DFT results

With r2SCAN ΔSCF on r2SCAN+rVV10 geometries, we obtain for a surface Hf atom (bonded to 6 O, and to O of the adsorbate; 1.6 Å below the adsorbate-free surface's top heavy atom) beside the adsorbed product of the step O-GaEt2* + H2O → O-GaEt(OH)* + C2H6 (earlier: GaEt3 binds at O-H and loses Et as C2H6) on hydroxylated monoclinic HfO2(-111), with 2.3 terminal OH and 2.3 bridging OH per nm² (coverage 0.76 per nm²) (remark: its lab check passed, but had no case like this; the product may have lower forms; less sure for a transition metal in a compound) a hafnium 4f7/2 core-electron binding energy shift (ΔCEBE) from the same level in the substrate of 0.15 eV, an initial-state contribution to the Hf 4f7/2 core-level shift relative to the substrate peak of 0.03 eV and a final-state contribution to the Hf 4f7/2 core-level shift relative to the substrate peak of 0.12 eV.